Simulation summary

Formula	Symmetry	Functional	Density of states within about 0.2 eV of the Fermi level [states/eV per atom]
MgPd2ScY	#119	DFT (PBEsol)	0.811